Calculated properties

monoclinic Cu3RuF7 (Cm, no. 8) | DFT (PBEsol) | density: 5.035 g/cm³ | mean distance to the nearest neighbour: 1.984 Å | lattice constant a: 9.361 Å | lattice constant b: 6.370 Å | lattice constant c: 6.590 Å | β of the conventional cell: 134.5 °
cubic Pb2HfNbO6 (Fm-3m, no. 225) | PBEsol+DMFT | largest lasting moment of a d shell in the paramagnet: 0.368 μB | largest instantaneous moment of a d shell: 1.457 μB | mass enhancement of the quasiparticles: 1.297
Sc3CuO (P4/mbm) | MACE-MPA-0 (machine-learned potential) | elastic constant C44: 67.88 GPa | Poisson's ratio (Hill average): 0.253 | longitudinal speed of sound in a polycrystal: 6.356 km/s | transverse speed of sound in a polycrystal: 3.656 km/s | elastic Debye temperature: 477.7 K
rhombohedral KLiNb2Se6 (R3, no. 146) | DFT (PBEsol) (remark: without LO-TO splitting) | top optical phonon: 291 cm-1
tetragonal Pd2NiSn (P4/mmm, no. 123) | HSEsol (remark: without LO-TO splitting) | top optical phonon: 228 cm-1
ZnPbGe4N2 (P-6m2) | r2SCAN+rVV10 | energy of formation: 0.38 eV/atom
trigonal Ca3HfRh8 (P3m1, no. 156) | MACE-MPA-0 (machine-learned potential) | shear modulus (Hill average): 42.66 GPa | Young's modulus (Hill average): 115.0 GPa | elastic constant C11: 194.3 GPa | elastic constant C12: 97.90 GPa | elastic constant C13: 83.05 GPa | elastic constant C33: 214.9 GPa
monoclinic NaLi3H4Se4 (P2, no. 3) | hybrid DFT (HSE06) | computed band gap: 3.83 eV
hexagonal SrAl6Zn4 (P-6m2, no. 187) | HISS | volume: 18.1 Å³/atom
coesite (SiO2) (C2/c), -2% biaxial strain in the (100) plane | DFT (PBEsol) | mean electron mass: 0.47 m_e; vs measured: SiO2 (amorphous): electron mass 0.5 m_e (film, tunnelling effective mass, thermally grown thin oxide, Fowler-Nordheim tunnelling)
rhombohedral PdAu (R-3m, no. 166) | AM05 | energy of formation: -0.06 eV/atom
cubic MoRu2Zn (Fm-3m, no. 225) | hybrid DFT (HSE06) | Poisson's ratio (Hill average): 0.305 | longitudinal speed of sound in a polycrystal: 6.341 km/s | transverse speed of sound in a polycrystal: 3.357 km/s | elastic Debye temperature: 465.2 K
orthorhombic Fr9Bi2Sb (Immm, no. 71), under biaxial strain of -0.75% in the (010) plane | HISS+SOC | computed band gap: 0.00 eV
orthorhombic Cr3Fe (Cmcm, no. 63), (001) in-plane biaxial strain of -2.4%, no out-of-plane cell relaxation | MVS (remark: doubtful: the cells may be in different spin or electronic states, so their differences needn't come from the stated change) | density of states within about 0.2 eV of the Fermi level: 0.864 states/eV per atom
cubic BaNbO3 | PBEsol+SOC | density of states within about 0.2 eV of the Fermi level: 0.247 states/eV per atom
CaMgTi4O10 (Amm2), +1% uniaxial strain along [001] | DFT (PBEsol) | hole mass (harmonic mean over directions): 2.182 m_e | energy relative to the unstrained cell: 0.418 meV/atom | uniaxial stress, positive in tension: 0.965 GPa
Pb2FeTaO6 (Pmm2), +1% uniaxial strain along [001] | HSE06+BSE (remark: not the ground state) | refractive index at 589 nm with excitons: 2.407
monoclinic TaRuCu3Pt (Cm, no. 8), Cm-type order, 42% pairs of dissimilar atoms | PET-MAD-S 1.6 (machine-learned potential) | energy of formation: -0.09 eV/atom
triclinic C10H14O4Pt (P-1, no. 2), under biaxial strain of -1.6% in the (001) plane | r2SCAN+rVV10 | energy relative to the unstrained cell: 0.459 meV/atom | mean in-plane stress, positive in tension: -0.569 GPa
rhombohedral FeCo4Ga3 (R-3m, no. 166) | MS-B86bl | density of states within about 0.2 eV of the Fermi level: 0.468 states/eV per atom | spin polarisation near the Fermi level: 20.04 % | largest spin moment on one atom: 2.828 μB
rhombohedral Mn6Co7 (R-3m, no. 166) | DFT (PBEsol) (remark: doubtful: the run may have ended in a false, metastable or unconverged electronic or spin state) | energy of formation: 0.13 eV/atom
cubic Ni7Si (Fm-3m, no. 225), ε = +2.4% along [111], all other strain components zero | SOGGA | net moment: 0.31 μB/atom
monoclinic Sr2Zn2InGa5 (C2, no. 5) | hybrid DFT (HSE06) | energy of formation: -0.39 eV/atom
monoclinic Ti2WCo3AlGe2 (Pm, no. 6) | DFT (r2SCAN) | density of states within about 0.2 eV of the Fermi level: 0.618 states/eV per atom | spin polarisation near the Fermi level: -13.83 % | largest spin moment on one atom: 1.066 μB